Computed values

[DFT-PBEsol] ZnIrSc₂ in Fm-3m, No. 225: E_form = -0.7 eV per atom
[DFT-HSE06] perovskite NbCaO₃: E_form = -2.9 eV per atom
[DFT-r2SCAN] α-cobalt in P6₃/mmc, No. 194: E_form = 0.0 eV per atom; vs lab value: Co (face-centered cubic, Fm-3m): formation enthalpy = 0.00477 eV/atom (298 K, relative to hexagonal Co)
[DFT-HSE06] TiCa₂GeO₆ in R3, No. 146: E_form = -2.8 eV per atom
[r²SCAN+D4] La₂HPO₂ in Cmcm, No. 63: E_form = -2.5 eV per atom
[r²SCAN+U] double perovskite lanthanum cobalt manganite in P2₁/c, No. 14: E_form = -2.8 eV per atom
[DFT-HSE06] MoBO₃ in P-6m2, No. 187, NM calculation: E_form = -1.7 eV per atom
[r²SCAN+U] PtWO4 in Cmmm: E_form = -1.4 eV per atom
[DFT-r2SCAN] VTa₂N₃ in P-62m, No. 189: E_form = -1.3 eV per atom
[r²SCAN+rVV10] Na₂N₂O₃ in P-1, No. 2: E_form = -0.9 eV per atom
[DFT-r2SCAN] HfSc₂B₆ in R-3m, No. 166: E_form = -1.0 eV per atom
[DFT-r2SCAN] Zr₂O in Pnnm, No. 58: E_form = -2.0 eV per atom